Computed values

DFT (r2SCAN) run on monoclinic BiCsO2 (C2/c), (110) face finished: surface energy = 0.21 J/m²
DFT (r2SCAN) run on orthorhombic La2Pt (Pnma), (301) face finished: surface energy = 0.76 J/m²
DFT (r2SCAN) run on TiTa3Si2 (F222), (100) surface finished: surface energy = 2.67 J/m²
DFT (r2SCAN) run on Li4Sr2LuAlSiN6 (Cm), (010) surface finished: surface energy = 1.04 J/m²
DFT (r2SCAN) run on orthorhombic silver(III) oxide (Fdd2), (111) face finished: surface energy = 0.85 J/m²
DFT (r2SCAN) run on orthorhombic CN4Nb4W (Amm2), (001) face finished: surface energy = 2.87 J/m²
DFT (r2SCAN) run on Zr4W3Mo3Re2 (C2/m), (110) surface finished: surface energy = 2.98 J/m²
r2SCAN+rVV10 run on orthorhombic AgAsLi2 (Cmcm), (101) face finished: surface energy = 0.69 J/m²
DFT (r2SCAN) run on orthorhombic C4Th3U (Cmmm), (201) face finished: surface energy = 0.96 J/m²
r2SCAN+U+rVV10 run on orthorhombic CuLuO3 (Pnma), (111) face (remark: may be polar) finished: surface energy = 1.75 J/m²
DFT (r2SCAN) run on orthorhombic CaO4Rh2 (Pnma), (201) face finished: surface energy = 1.87 J/m²
r2SCAN+U run on triclinic Ca7Mn8O48Si17 (P1), (1-10) face finished: surface energy = 0.76 J/m²
r2SCAN+rVV10 run on rhombohedral KN3O2Sc4 (R-3m), (0001) face (remark: may be polar) finished: surface energy = 2.22 J/m²
DFT (r2SCAN) run on CuAlBPN4 (I-4), (103) surface finished: surface energy = 1.85 J/m²
r2SCAN+U+rVV10 run on hexagonal Bi2O12W3 (P63), (0001) face finished: surface energy = 0.55 J/m²
r2SCAN+rVV10 run on tetragonal HfS3Zr2 (P4/nmm), (001) face finished: surface energy = 0.59 J/m²
DFT (r2SCAN) run on HfTa2Fe2CuInSb2 (Imm2), (010) surface, no spin (remark: may be polar) finished: surface energy = 1.99 J/m²
DFT-PBEsol run on rhombohedral GaNiSn (R-3m), (01-15) face, without spin polarization finished: surface energy = 0.96 J/m²
DFT (r2SCAN) run on cubic Ru4Sc3Tc4Ti4W (Fm-3m), (331) face finished: surface energy = 2.57 J/m²
DFT (r2SCAN) run on hexagonal AlFe3Sc2 (P63/mmc), (20-21) face finished: surface energy = 1.98 J/m²
DFT (r2SCAN) run on Si2(CN2)N2 (P42/m), (110) surface finished: surface energy = 0.81 J/m²
DFT (r2SCAN) run on cubic Cr3Se4 (Fd-3m), (111) face finished: surface energy = 0.57 J/m²
DFT (r2SCAN) run on monoclinic B2O7Ti2 (C2/c), (100) face finished: surface energy = 0.63 J/m²
DFT (r2SCAN) run on YZr2NbSnC3 (P63mc), (10-11) surface finished: surface energy = 1.79 J/m²
DFT (r2SCAN) run on Sr2La2Mg2TaSbO12 (P21), (011) surface finished: surface energy = 1.44 J/m²
r2SCAN+U run on cubic cobalt(II,III) oxide, (111) face finished: surface energy = 2.24 J/m²
r2SCAN+rVV10 run on Al15GeTe8S16 (Cm), (100) surface (remark: perhaps lowered by a distortion) finished: surface energy = 0.64 J/m²
r2SCAN+rVV10 run on rhombohedral Ba4Bi3KSr3Te3 (R3), (11-20) face finished: surface energy = 0.63 J/m²
DFT (r2SCAN) run on MgBeP4O12 (C2221), (221) surface (remark: may be polar) finished: surface energy = 1.09 J/m²
DFT (r2SCAN) run on Sr10O4(AsO3)3(AsO4) (P1), (100) surface finished: surface energy = 0.56 J/m²
r2SCAN+U run on monoclinic tungsten dioxide, (10-3) face finished: surface energy = 1.72 J/m²
DFT (r2SCAN) run on Er3Cu3AlSi2 (Cmc21), (011) surface finished: surface energy = 1.35 J/m²